Computed values

undercoordinated N atom with a dangling bond and back bonds to two Ga and one Al near the interface between Al₂O₃ and (0001) Al₀.₂₅Ga₀.₇₅N, 1.1 Å into the Al0.25Ga0.75N from interface 2, the N face, (000-1), of Al0.25Ga0.75N against Al2O3, total charge 0, reaction: N-H → bare N + H on a nearby anion by r²SCAN (remark: one path at one site in one model; not checked against measurements) -> Ea,fwd 2.15 eV
B3 aluminium arsenide, substitutional boron impurity at the arsenic site (B_As), charge q = 0, 2S = 2, n_def = 1×10²⁰ cm⁻³ by r²SCAN + T-matrix and Boltzmann transport (remark: this method missed its lab check; leaves out scattering by the defect's spin or reorientation; rough, as its electronic state depends on the k-points; sensitive to a small gap between the defect's levels) -> average phonon-defect scattering rate at 0.5 THz 3.7 ns⁻¹, average phonon-defect scattering rate at 1 THz 740 ns⁻¹, average phonon-defect scattering rate at 1.5 THz 140 ns⁻¹, average phonon-defect scattering rate at 2 THz 72 ns⁻¹, average phonon-defect scattering rate at 3 THz 79 ns⁻¹, average phonon-defect scattering rate at 4 THz 130 ns⁻¹
reaction RhO(EtCp)* → RhO* + (EtCp)* on Rh(100) by optB88-vdW//rev-vdW-DF2 (remark: the same calculation in rev-vdW-DF2 missed its lab check; a bond is so stretched that an adsorbate may be little more than its pieces; further bonds break past the saddle) -> Ea from the adsorbed reactant 0.50 eV
indium gallium oxide (amorphous, 2 In per 1 Ga), In atom (bonded to 6 O; 3.72 Å from the defect) at an O vacancy holding one H (charge +1; as H on metal; the missing O was bonded to 2 In and 1 Ga; nearest metals Ga at 1.9 Å, In at 2.1 Å, In at 2.7 Å, In at 3.3 Å and In at 3.5 Å) by HSE06 on r²SCAN geometries (remark: such values missed their lab check, which had only other elements; a learned potential made the glass) -> ¹¹⁵In nuclear quadrupole coupling constant (C_Q) 429 MHz
gaseous Ca(allyl), name: (allyl)calcium by binary-encounter-Bethe (BEB) theory on Hartree-Fock orbitals with an ωB97M-V threshold (remark: this method missed its lab check) -> σ_max (total electron-impact ionization) 12.7 Å²
an O vacancy with added N near the interface of amorphous Al2O3 on amorphous InGa3Zn2O8, 1.2 Å into the amorphous Al2O3 from interface 1 by HSE (remark: one site in one model; the passivant doesn't stay bonded at the defect) -> M_tot (spin) for charge state +4 1 μ_B, shortest bond length of the N atom, to O, charge state +4 1.140 Å, intrinsic atomic orbital charge, N atom, q = +4 0.18 e, largest atomic Hirshfeld spin population, on N, charge state +4 0.60 μ_B
hydroxylated m-HfO₂(001) (7.6 μ-OH per nm²), band of the O-H stretch of OH bonded to two Hf (3 modes per cell) at the reacting site before the step O-H* + MoO2Cl2 → O-MoO2Cl* + HCl, cell covering 1.1 square nanometres by GGA-PBEsol (remark: not checked against measurements; rough, from few k-points) -> integrated IR absorption intensity per cell, summed over both in-plane polarisations 200 km/mol
OH-terminated α-cristobalite SiO₂(101) with 4.9 single Si-OH groups per nm², band of the bend of OH bonded to Si (mixed with the Si-O stretch of OH bonded to Si; motion of the slab's own bonds; the 3rd highest in wavenumber of 3 such; 2 modes per cell) at the reacting site before the step Hf-O-H* + TiCl4 → Hf-O-TiCl3* + HCl (earlier: HfCl4 binds at O-H and loses Cl as HCl, then H2O replaces the grafted group's Cl with OH, releasing HCl (three times)), cell covering 1.6 square nanometres by rev-vdW-DF2 (remark: not checked against measurements) -> IR intensity per cell with the field normal to the surface 30 km/mol